DFT results

With DFT-r2SCAN, we obtain for Au3InBi2 (space group Cmcm, #63) a unit-cell edge length a of 13.65 Å, a unit-cell edge length b of 7.778 Å, a c-axis length of 5.578 Å, a theoretical density of 12.60 g/cm3, an average nearest-neighbour interatomic distance of 2.858 Å and an average nearest-neighbor distance around Bi (CN = 6) of 3.009 Å.
With DFT-r2SCAN, we obtain for aluminum at the gallium position (AlGa) in Sc4Rh2Ga (space group R-3m, #166) (1 out of 4) a unit-cell edge length a of 4.598 Å, a c-axis length of 21.99 Å, a mean dopant–neighbour distance over the 14 closest atoms of 3.000 Å and an atomic volume change ΔΩ/Ω0 of 0.257 %.
With DFT-r2SCAN, we obtain for BaAlP2O8 (space group P-3m1, #164) a unit-cell edge length a of 5.068 Å, a c-axis length of 7.291 Å, a theoretical density of 3.627 g/cm3, an average nearest-neighbour interatomic distance of 1.671 Å and an average nearest-neighbor distance around P (CN = 4) of 1.527 Å.
Calculations on copper at the iron position (CuFe) in L21 FeCo2Ge (1 out of 8) with DFT-r2SCAN yield a unit-cell edge length a of 5.683 Å, a mean dopant–neighbour distance over the 8 closest atoms of 2.518 Å and an atomic volume change ΔΩ/Ω0 of -1.076 %.
With DFT-HSE06, we obtain for Sn substituting for Si (11-fold site) in Fe3Al2Si3 (space group P-1) (4.17% Sn) a unit-cell edge length a of 4.554 Å, a unit-cell edge length b of 6.267 Å, a c-axis length of 7.398 Å, a mean dopant–neighbour distance over the 11 closest atoms of 2.604 Å and an atomic volume change ΔΩ/Ω0 of 1.450 %.
Calculations on ruthenium at the indium position (RuIn) (site 1 of 4) in In2AlP2As (space group P3m1, #156) (1 out of 16) with DFT-r2SCAN yield a unit-cell edge length a of 4.102 Å, a c-axis length of 20.14 Å, a mean dopant–neighbour distance over the 4 closest atoms of 2.343 Å and an atomic volume change ΔΩ/Ω0 of -1.223 %.
Calculations on germanium at the silicon position (GeSi) in MgCu2SiTe4 (space group I-42m, #121) (1 out of 4) with DFT-r2SCAN yield a unit-cell edge length a of 6.146 Å, a c-axis length of 11.84 Å, a mean dopant–neighbour distance over the 4 closest atoms of 2.629 Å and an atomic volume change ΔΩ/Ω0 of 0.595 %.
Calculations on phosphorus at the nitrogen position (PN) in LaNiN (space group P4_2/mmc, #131) (1 out of 8) with DFT-r2SCAN yield a unit-cell edge length a of 3.760 Å, a c-axis length of 7.327 Å, a mean dopant–neighbour distance over the 2 closest atoms of 2.030 Å and an atomic volume change ΔΩ/Ω0 of 5.006 %.